Calculated properties

PBE0-D3(BJ)//ωB97X-D3(BJ) gives the gas-phase dissociative electron attachment e⁻ + Rh(C4H6) → Rh⁻ + 1,3-C4H6 (ligand: butadiene) (remark: not checked against measurements; an atom's spin-orbit lowering may be too small) a reaction threshold energy from thermochemistry at 0 K of 1.13 eV. PBE0-D3(BJ)//ωB97X-D3(BJ) gives the gas-phase dissociative ionization e⁻ + AlH3(OH2) → AlH2(OH2) + H⁺ + 2 e⁻ (remark: not checked against measurements) a reaction threshold energy from thermochemistry at 0 K of 17.14 eV. ωB97M-V//ωB97X-D3(BJ) gives the reaction GeF2Br(g) + e⁻ → GeF2⁻(g) + Br(g) (remark: not checked against measurements) a reaction threshold energy from thermochemistry at 0 K of 0.23 eV. ωB97M-V//ωB97X-D3(BJ) predicts that the gas-phase dissociative electron attachment e⁻ + Mo(iPrCp) → Mo⁻ + iPrCp (remark: not checked against measurements) has a reaction threshold energy from thermochemistry at 0 K of 1.67 eV. PBE0-D3(BJ)//ωB97X-D3(BJ) gives the gas-phase dissociative ionization e⁻ + SiH3(Me-amd) → SiH2(Me-amd) + H⁺ + 2 e⁻ (Me-amd: N,N'-dimethylacetamidinato) (remark: not checked against measurements) a reaction threshold energy from thermochemistry at 0 K of 17.31 eV. B2GP-PLYP-D3(BJ)//ωB97X-D3(BJ) predicts that the gas-phase ion-pair formation e⁻ + SnMe3(NHtBu) → SnMe3⁻ + NHtBu⁺ (rearranged) + e⁻ (remark: not checked against measurements) has a reaction threshold energy from thermochemistry at 0 K of 6.45 eV. PBE0-D3(BJ)//ωB97X-D3(BJ) predicts that the gas-phase dissociative ionization e⁻ + As2 → As⁺ + As + 2 e⁻ (parent molecule: diarsenic) (remark: an atom's spin-orbit lowering may be too small) has a reaction threshold energy from thermochemistry at 0 K of 13.54 eV. ωB97M-V//ωB97X-D3(BJ) gives the dipolar dissociation (DD) channel e⁻ + CoCl(OH) → Cl⁻ + [Co(OH)]⁺ + e⁻ (gas phase) (remark: not checked against measurements) a reaction threshold energy from thermochemistry at 0 K of 8.90 eV. CCSD(T)//ωB97X-D3(BJ) predicts that the reaction VI2(g) + e⁻ → VI⁻(g) + I(g) (remark: not checked against measurements; a ground state's spin is unsure) has a reaction threshold energy from thermochemistry at 0 K of 2.04 eV. ωB97M-V//ωB97X-D3(BJ) gives the gas-phase dissociative ionization e⁻ + SiCl2(OH2) → SiCl(OH2)⁺ + Cl + 2 e⁻ (remark: not checked against measurements) a reaction threshold energy from thermochemistry at 0 K of 10.65 eV. CCSD(T)//ωB97X-D3(BJ) predicts that the dipolar dissociation (DD) channel e⁻ + RhCl4 → Cl⁻ + [RhCl3]⁺ + e⁻ (gas phase) (remark: not checked against measurements; a ground state's spin is unsure) has a reaction threshold energy from thermochemistry at 0 K of 8.39 eV. B2GP-PLYP-D3(BJ)//ωB97X-D3(BJ) gives the gas-phase dissociative ionization e⁻ + YCl3(NHMe2) → YCl2(NHMe2) + Cl⁺ + 2 e⁻ (remark: not checked against measurements) a reaction threshold energy from thermochemistry at 0 K of 18.65 eV.